Calculations on Y4Cu3Bi8 (space group P-4m2) with r²SCAN+rVV10 yield a formation energy from the elements of -0.54 eV/atom.

Calculations on Cr2TaO6 (space group P-31m) with r²SCAN+U yield a formation energy from the elements of -2.56 eV/atom.

With DFT (r2SCAN), we obtain for Mg2AuGa (space group #225) a formation energy from the elements of -0.36 eV/atom.

With r²SCAN+rVV10, we obtain for AgCdInS3 (space group Cm) a formation energy from the elements of -0.61 eV/atom.

Calculations on Y2PdCu3 (space group #25) with DFT (r2SCAN) yield a formation energy from the elements of -0.41 eV/atom.

With DFT (r2SCAN), we obtain for Zr3Pd3ZnIn2 (space group #38) a formation energy from the elements of -0.66 eV/atom.

Calculations on ordered CaSe0.5S0.5 (space group #129) with DFT (r2SCAN) yield a formation energy from the elements of -2.38 eV/atom.

Calculations on Zr3NiC (space group Cmcm) with DFT (r2SCAN) yield a formation energy from the elements of -0.60 eV/atom.

Calculations on Li2TlF5 (space group #63) with DFT (r2SCAN) yield a formation energy from the elements of -2.53 eV/atom.

With r²SCAN+rVV10, we obtain for C6H15N3OP2 (space group P-3) a formation energy from the elements of -0.21 eV/atom.

With DFT (r2SCAN), we obtain for Ca2Pd3Ga4Ge (space group P-4m2) a formation energy from the elements of -0.66 eV/atom.

Calculations on DyAg5F8 (space group I-4) with DFT (r2SCAN) yield a formation energy from the elements of -2.11 eV/atom.

Calculations on CuMgGe2O6 (space group #15) with r²SCAN+U yield a formation energy from the elements of -1.92 eV/atom.

With r²SCAN+rVV10, we obtain for TlAsBr3 (space group C2/m) a formation energy from the elements of -0.57 eV/atom.

With DFT (r2SCAN), we obtain for Lu6Zn23 (space group #225) a formation energy from the elements of -0.32 eV/atom.

Calculations on RbCmPo2 (space group #166) with r²SCAN+rVV10 yield a formation energy from the elements of -1.30 eV/atom.

With DFT (r2SCAN), we obtain for V4CrPt5 (space group #123) a formation energy from the elements of -0.60 eV/atom.

Calculations on La2Au4ZnSn (space group #164) with DFT (r2SCAN) yield a formation energy from the elements of -0.73 eV/atom.

With DFT (r2SCAN), we obtain for Sc6RhO12 (space group #148) a formation energy from the elements of -3.13 eV/atom.

Calculations on Ni12CuB5 (space group #71) with DFT (r2SCAN) yield a formation energy from the elements of -0.20 eV/atom.

Calculations on Zn4GaSn (space group F-43m) with DFT (r2SCAN) yield a formation energy from the elements of 0.17 eV/atom.

Calculations on BiMg30CoO32 (space group #123) with r²SCAN+U yield a formation energy from the elements of -2.86 eV/atom.

With DFT (r2SCAN), we obtain for ordered Ta0.5Nb0.5Mo2 (space group #65) a formation energy from the elements of -0.15 eV/atom.

With DFT (r2SCAN), we obtain for Cs4UO2(PO4)2 (space group #137) a formation energy from the elements of -2.67 eV/atom.

With r²SCAN+rVV10, we obtain for RbTlCdI4 (space group #11) a formation energy from the elements of -0.99 eV/atom.

Calculations on TiTaNbRh (space group #216) with DFT (r2SCAN) yield a formation energy from the elements of -0.35 eV/atom.

With r²SCAN+U, we obtain for cubic Mn3B7O13Br boracite a formation energy from the elements of -2.52 eV/atom.

With r²SCAN+rVV10, we obtain for RbNa(NH2)2 (space group #62) a formation energy from the elements of -0.45 eV/atom.

With r²SCAN+rVV10, we obtain for K2AgEuCl6 (space group R-3m) a formation energy from the elements of -1.97 eV/atom.

With DFT (r2SCAN), we obtain for Sr2NiZn4Ga3 (space group #115) a formation energy from the elements of -0.32 eV/atom.

With r²SCAN+rVV10, we obtain for LiPuI3 (space group #11) a formation energy from the elements of -1.34 eV/atom.

Calculations on C15H13NO5 (space group #1) with r²SCAN+rVV10 yield a formation energy from the elements of -0.21 eV/atom.